First-principles data

With r²SCAN+U, we obtain for Mg2CrTaO6 in P2_1/m a mean atoms-in-molecules (AIM) charge on Mg of 1.77 e, a mean atoms-in-molecules (AIM) charge on Cr of 1.89 e, a mean atoms-in-molecules (AIM) charge on Ta of 3.00 e and a mean atoms-in-molecules (AIM) charge on O of -1.40 e.
Calculations on NiAlON in P4/nmm with r2SCAN yield a Ni 3d projected DOS at the Fermi level (states/eV per Ni atom) of 0.31, an Al 3p projected DOS at the Fermi level (states/eV per Al atom) of 0.023, an O 2p projected DOS at the Fermi level (states/eV per O atom) of 0.001 and a N 2p projected DOS at the Fermi level (states/eV per N atom) of 0.24.
Calculations on SrCa3Al8 in R3m with r2SCAN (remark: metallic, and in good metals electrons carry most of the heat) yield a Pugh's ratio B/G of 1.30, a longitudinal sound velocity of 6.61 km s⁻¹, a shear sound velocity of 4.07 km s⁻¹, an average elastic wave velocity vm of 4.49 km s⁻¹, a TD of 479 K and a lower limit of lattice thermal conductivity of 1.1 W/mK.
Calculations on CaRh6SiP3 in P-6m2 with r2SCAN yield an avg. Im ε_inter for λ from 800 to 2500 nm of 29.
Calculations on Ca2Pd4Ge3Bi in P-4m2 with r2SCAN yield an absorption cross section per unit volume of a small sphere in water from 400 to 700 nm of 33 μm²/μm³ and an absorption cross section per unit volume of a small sphere in water from 700 to 1350 nm of 4.0 μm²/μm³.
With r²SCAN+U, we obtain for NaScVCl6 in P-31c a formation energy of -2.09 eV/atom.
Calculations on Ni5ZrO4(BO3)2 in Pmc2_1 with r²SCAN+U yield a shortest B–O bond length of 1.37 Å, a shortest Ni–O bond length of 1.89 Å and a shortest Zr–O bond length of 2.04 Å.
With r2SCAN, we obtain for LaPd2Ga in Pnma a shear modulus of elasticity of 30.2 GPa, a Young's modulus E of 82.4 GPa, a ν of 0.36, a D_calc of 8.81 g/cm^3, a bulk modulus B of 98.6 GPa and a universal anisotropy of 0.38.
With r2SCAN, we obtain for Ca3PtAl3 in C2/m a stiffness coefficient c11 of 77.3 GPa, a stiffness coefficient c12 of 33.3 GPa, a stiffness coefficient c13 of 33.5 GPa, a stiffness coefficient c22 of 53.9 GPa, a stiffness coefficient c23 of 44.0 GPa and a stiffness coefficient c33 of 94.2 GPa.
Calculations on VRh4Zn3 in R-3m with r2SCAN yield a L* value of 83, a redness (a*) of 2, a yellowness (b*) of -2 and a C*ab of 2.
With r2SCAN, we obtain for HfTa4Fe5 in P4/mmm a magnetic moment of 0.41 μB per atom.
Calculations on Tl4PbTe3 in I4/mcm with r²SCAN+rVV10 yield an energy above the convex hull of 0.0 meV/atom, an atomisation energy per atom of 2.90 eV/atom, a D_calc of 9.05 g/cm^3 and an E_form (SOC) of -0.326 eV/atom. Experimentally, Tl4PbTe3 (I4/mcm) has a density of 9.07 g/cm³ (tetragonal, experimental density).
Calculations on Li2V3Si3O10 in C2/c with r²SCAN+U yield a theoretical min. direct gap of 2.34 eV.
Calculations on NaCaSiO3(OH) in P2_1 with r2SCAN yield a ⟨V_Bader⟩(Na) of 8.6 Å3, a ⟨V_Bader⟩(Ca) of 11.9 Å3, a ⟨V_Bader⟩(H) of 1.3 Å3, a ⟨V_Bader⟩(Si) of 2.9 Å3 and a ⟨V_Bader⟩(O) of 17.0 Å3.
Calculations on Am(BF4)3 in P6_3/m with r2SCAN yield an energy above the convex hull of 0.0 meV/atom, an atomisation energy per atom of 5.27 eV/atom, a D_calc of 4.10 g/cm^3 and an E_form (SOC) of -3.309 eV/atom.
Calculations on Y2Zn5Al3 in P-4m2 with r2SCAN yield a ⟨V_Bader⟩(Y) of 16.9 Å3, a ⟨V_Bader⟩(Zn) of 19.3 Å3 and a ⟨V_Bader⟩(Al) of 17.6 Å3.